DFT results

crystal; symmetry; theory; calculated energy gap [eV]
In4GeS3; I4/mmm; HSE06 hybrid DFT; 0.00